{"formula": "CaGe7P10", "sg": "P1", "xc": "r2SCAN meta-GGA", "maximum longitudinal piezoelectric stress coefficient [C m⁻²]": 0.93, "largest d33 over all crystal orientations [pC/N]": 22.4, "maximum longitudinal piezoelectric voltage coefficient [mV m/N]": 126.8, "hydrostatic piezoelectric strain constant [pC/N]": 11.2, "largest squared coupling factor of the longitudinal thickness mode [%]": 6.8, "maximum effective transverse piezoelectric coefficient e31,f [C m⁻²]": 0.84}